In₃GaAsBi₃ (No. 160) by DFT-r2SCAN (remark: doubtful; metallic, and in good metals electrons carry most of the heat; the lattice part leaves out scattering by electrons, so may be too high) => κL,c(300 K) 3.151 W m-1 K-1